Simulation summary

With HSE06, we obtain for potassium magnesium chloride (KMgCl₃) (space group No. 62) a calculated electronic band gap of 6.14 eV.

Calculations on Co(IO₃)₃ (space group No. 148) with r²SCAN+rVV10 yield a calculated electronic band gap of 0.85 eV.

Calculations on YZnInTe3 (space group Cmcm) with HSE06 yield a calculated electronic band gap of 1.43 eV.

With r²SCAN+D4, we obtain for (CH₃OF)(HCl) (space group No. 4) a calculated electronic band gap of 7.23 eV.

Calculations on RbCuAlF₆ (space group No. 99) with r²SCAN yield a calculated electronic band gap of 1.28 eV.

With DD-r²SCANH with spin-orbit coupling, we obtain for InAlP₂ (space group No. 8) a calculated electronic band gap of 2.63 eV. Experimentally, Al0.5In0.5P (alloy, F-43m) has a smallest direct gap of 2.61 eV (film, 6e+17 carriers per cm³, p-type cladding layer in laser structure, photoreflectance).

With PBE, we obtain for RbHoSe₂ (space group No. 166) (remark: 4f levels left out) a calculated electronic band gap of 1.97 eV.

With HSE06, we obtain for ZrPdSn (space group No. 216) a calculated electronic band gap of 0.67 eV.

With r²SCAN, we obtain for RbBiClF₆ (space group No. 6) a calculated electronic band gap of 2.05 eV.

With r²SCAN+rVV10, we obtain for KTe4 (space group R-3) a calculated electronic band gap of 0.42 eV.

Calculations on (H3O)UO2(PO4) (space group P21/c) with r²SCAN+rVV10 yield a calculated electronic band gap of 2.54 eV.

With r²SCAN, we obtain for Ta₅W₅Ge₂C₈ (space group No. 160) a calculated electronic band gap of 0.00 eV.